Calculated properties

[r2SCAN molecular dynamics] hydroxylated m-HfO2(-111) (terminal OH: 2.3 nm⁻², bridging OH: 2.3 nm⁻²) with 3.1 nm⁻² F replacing OH, recoil ejection of Hf from the surface, θ = 0° kick along the outward normal to Hf, anchored by 6 Hf-O and 1 Hf-F bonds, 2.01 Å below the highest atom, 1.31 nm² cell, 0 K (remark: not checked against measurements): estimated outward translational kinetic energy of emitted HfFO(OH) far from the surface, given a recoil of 24.01 eV = 1.16 eV, estimated outward translational kinetic energy of emitted HfFO(OH) far from the surface, given a recoil of 26.12 eV = 3.71 eV, estimated outward translational kinetic energy of emitted HfFO(OH) far from the surface, given a recoil of 36 eV = 10.64 eV